DFT-PBEsol predicts that a (0001)-oriented film of PdCo (t$_{film}$ ≈ 8 Å, surface ∥ parent {111}_cubic, outermost Pd → Ru) has an E$_{vac}$ − E$_F$ of 5.28 eV.
DFT-HSE06 predicts that Pt$_3$B in P222$_1$, no. 17 has a N(E) within ~0.4 eV of E$_F$ of 0.343 states/eV per atom.
DFT-PBEsol gives RuLa$_5$Se$_4$(110) in I4/m, no. 87 (13.4 Å thick film) a N(E) within ~0.2 eV of E$_F$ of 0.659 states/eV per atom.
HSE06+D3 gives CoC$_4$N$_2$H$_8$O$_4$ in C2/m, no. 12 an average interlayer distance d of 4.116 angstrom.
MACE-MPA-0 (machine-learned potential) gives Zn$_4$Cr$_3$Hf$_5$N$_4$ in Cm, no. 8 a Hill-averaged shear modulus G$_H$ of 58.20 GPa, an aggregate Young's modulus Y (VRH) of 149.3 GPa, a Γ-point frequency of the computational cell's topmost phonon branch of 385.5 cm^-1, a Poisson's ratio (Hill) of 0.282, a v$_L$ (polycrystal) of 4.321 km/s and an isotropic aggregate V$_S$ of 2.380 km/s.
DFT-PBEsol gives a substitutional S impurity at the N site ($\mathrm{S_{N}}$) in AlY$_4$SiNO$_8$ in P2$_1$/c, no. 14 (1 out of 4) a total magnetization of the cell of 1 μ_B and a largest local spin magnetic moment μ$_{spin}$ of 0.053 μ_B.
vdW-DF-cx gives WNiO$_4$(010) in P2$_1$/c, no. 14 (4.7 Å thick film) (remark: doubtful: it includes the strain energy of another functional's geometry) a surface energy per unit area of 0.91 J m-2.
DFT-r2SCAN predicts that a neutral Zr vacancy defect ($\mathrm{Vac_{Zr}}$) in CrTi$_3$ZrC$_5$ in R3m, no. 160 (supercell of 40 atoms) has an average outward relaxation of the first-neighbor shell around the defect of -0.008 angstrom and a greatest distance moved by any host atom of 0.218 angstrom.
DFT-r2SCAN gives NaKTeBr$_6$ in P312, no. 149 a unit cell dimension a of 7.367 angstrom and a cell length c of 7.005 angstrom.
WC gives SnPd$_4$Sc$_2$Mg(11$\bar{2}$0) in R$\bar{3}$m, no. 166 (11.4 Å thick film) a N(E) within ~0.2 eV of E$_F$ of 0.518 states/eV per atom.
DFT-r2SCAN gives a neutral Al vacancy (14-fold site) in Ru3CoRh2Al6 in Cmmm (36-atom cell, from the pure elements) a defect formation energy of 4.42 eV.
DFT-HSE06 gives a substitutional Al impurity at the Si site ($\mathrm{Al_{Si}}$) (site 2 of 2) in CaSi$_3$ in I4/mmm, no. 139 (1 out of 48) a N(E) within ~0.4 eV of E$_F$ of 0.287 states/eV per atom.
WC gives Cu$_5$Pd$_4$(110) in I4/mmm, no. 139 (11.3 Å thick film) a surface energy per unit area of 2.01 J m-2.
DFT-HSE06 gives In$_3$ZnAg$_3$(0001) in P6$_3$/mmc, no. 194 (11.1 Å thick film) a N(E) within ~0.2 eV of E$_F$ of 0.354 states/eV per atom.
DFT-r2SCAN predicts that a neutral Ni-on-Pt antisite ($\mathrm{Ni_{Pt}}$) (site 1 of 3) in Cu$_6$NiPt$_5$ in Immm, no. 71 (supercell of 36 atoms) has an average outward relaxation of the first-neighbor shell around the defect of -0.049 angstrom and a greatest distance moved by any host atom of 0.076 angstrom.
DFT (LDA) predicts that the (100) surface of LaNiSiN in P4/nmm (3.8 Å film) has an E$_{vac}$ − E$_F$ of 3.09 eV.
MS1 predicts that the (010) surface of Hg2ZnSeTe2 in Cm (8.8 Å film) has an electron affinity of 4.21 eV.
DFT-r2SCAN gives a substitutional Hg impurity at the Ga site ($\mathrm{Hg_{Ga}}$) in Al$_3$GaPAs$_3$ in Pmm2, no. 25 (1 out of 4) a unit cell dimension a of 4.004 angstrom, a b of 7.973 angstrom, a cell length c of 5.639 angstrom, an average distance from the impurity site to the 4 nearest atoms of 2.574 angstrom and a ΔV$_{atom}$/V$_{atom}$ of 1.247 %.
MACE-MPA-0 (machine-learned potential) gives MgBaO$_2$(100) in P4/nmm, no. 129 (5.9 Å thick film) a surface energy per unit area of 0.92 J m-2.
DFT-HSE06 predicts that a neutral Mn-on-Ge antisite ($\mathrm{Mn_{Ge}}$) in a sheet of Mn$_2$GeI$_6$ (supercell of 36 atoms) (remark: not the ground state) has an electron affinity of 2.99 eV.
revM11 predicts that a neutral S vacancy defect ($\mathrm{Vac_{S}}$) (next to 5 Cd and 1 Zn) in ordered Cd$_{0.875}$Zn$_{0.125}$S in Imm2, no. 44 (supercell of 32 atoms) has a calculated largest energy gap near the Fermi level of 5.341 eV and a calculated gap between the highest occupied and lowest unoccupied levels of 5.341 eV.
DFT-r2SCAN gives IrSrSi in P2$_1$3, no. 198 a formation energy from the elements of -0.79 eV atom⁻¹.
HISS predicts that a neutral Ca vacancy defect ($\mathrm{Vac_{Ca}}$) in Co$_4$LaCaP$_4$ in P4/mmm, no. 123 (supercell of 40 atoms) has a N(E) within ~0.4 eV of E$_F$ of 0.282 states/eV per atom, a near-E$_F$ spin polarization of 4.27 %, a total magnetization of the cell of 20.79 μ_B and a largest local spin magnetic moment μ$_{spin}$ of 1.422 μ_B.
DFT-PBEsol predicts that MgHfBi in P4/nmm has an elastic tensor component C$_{33}$ of 135.9 GPa, an elastic tensor component C$_{44}$ of 24.66 GPa, a Poisson's ratio (Hill) of 0.281, a v$_L$ (polycrystal) of 3.466 km/s, an isotropic aggregate V$_S$ of 1.911 km/s and a Θ$_D$ (elastic) of 221.6 K.
vdW-DF-cx predicts that a neutral Sb vacancy defect ($\mathrm{Vac_{Sb}}$) (site 1 of 3) in Al$_5$InP$_3$Sb$_3$ in P3m1, no. 156 (supercell of 48 atoms) has a largest local spin magnetic moment μ$_{spin}$ of 0.088 μ_B.
PET-OMat-S (machine-learned potential) gives Ru$_2$MoNb$_3$ in Cmmm, no. 65 a formation energy from the elements of -0.20 eV atom⁻¹.
HSEsol gives a neutral Ir vacancy defect ($\mathrm{Vac_{Ir}}$) in IrBa in P6$_3$/mmc, no. 194 (supercell of 32 atoms) (remark: doubtful) a N(E) within ~0.4 eV of E$_F$ of 0.527 states/eV per atom.
DFT-r2SCAN gives fcc RuH(110) (8.4 Å thick film) an E$_{vac}$ − E$_F$ of 4.27 eV.
vdW-DF predicts that CdCaCu$_4$Si$_2$Te$_8$ in Amm2, no. 38 (remark: doubtful: it includes the strain energy of another functional's geometry) has an enthalpy of mixing ΔH$_{mix}$ from the I$\bar{4}$2m end members Cu$_2$CaSiTe$_4$ and Cu$_2$CdSiTe$_4$ of 4.253 meV atom⁻¹.
PET-OMAD-S (machine-learned potential) predicts that W5RuPt4 in P4/mmm has a frequency of the lowest Γ-point optical mode (negative values denote imaginary frequencies) of 47.22 cm^-1.
DFT-HSE06 predicts that a substitutional Au impurity at the Pd site ($\mathrm{Au_{Pd}}$) in PdPt$_3$CaB in P6/mmm, no. 191 (1 out of 6) has a N(E) within ~0.4 eV of E$_F$ of 0.317 states/eV per atom.
GAM predicts that ZnCdSn2Sb4 in I-4 has an average volume per atom of 36.4 Å3/atom.